Computed values

Calculations on an atomically thin sheet of plumbous bromide in P63mc (layer number N = 1) with rVV10 (remark: doubtful) yield a direction-averaged hole mass m_h (harmonic mean) of 1.604 m₀. With PBEsol, we obtain for the β-nickel monohydride(001) surface (5.5 Å slab) a distance between the top and bottom atomic planes of the slab of 4.005 angstrom and a closest atom–atom distance of 1.756 angstrom. With SevenNet-l3i5 (machine-learned potential), we obtain for a Zr-for-Ta substitution (Zr_Ta) (site 2 of 2) in tantalum niobium tungsten carbide Ta2NbWC4 in P3m1 (1 of 8 replaced) a substitution energy of -0.52 eV. Calculations on the (010) surface of Ta2O5 in Cmmm (6.5 Å film) with PBEsol yield an IP of 5.64 eV. When Pt3Al (phase not stated) is measured, the density is 17.453 g/cm³ (X-ray). Calculations on Pt3Al in I4/mcm with PBEsol yield a unit cell dimension a of 5.455 angstrom, a c lattice constant of 7.822 angstrom, a crystal density of 17.47 g cm⁻³, a mean distance to the closest neighbouring atom of 2.618 angstrom and a closest atom–atom distance of 2.581 angstrom. Calculations on a neutral Co vacancy in FeCoSi4 in R-3m (24-atom cell, from the pure elements) with SevenNet-l3i5 (machine-learned potential) yield an E_form of 1.52 eV. Calculations on an atomically thin sheet of cobalt nickel oxide CoNiO4 in P2/m (layer count 3) with HSE06 yield a magnetization M of 0.17 μB/atom. With HSE03, we obtain for the (010) surface of ZrTiO4 in P21212 (12.8 Å film) an EA of 3.51 eV. Calculations on the (110) surface of InBi in F-43m (4.8 Å film) with PBE yield a γ_surf of 0.22 J m⁻². Calculations on the (110) surface of YVO4 in I41/amd (5.0 Å film) with RPBE yield an EA of 4.24 eV. Calculations on an atomically thin sheet of gallium monoselenide with LDA yield an IP of 5.84 eV. With PBEsol, we obtain for a (001)-cut slab of elemental iron (with a thickness of about 14 Å) (remark: doubtful) a DOS near E_F (about ±0.2 eV) of 1.196 states/eV per atom, a spin polarization around the Fermi energy of -16.07 % and a largest on-site spin moment of 2.569 μB.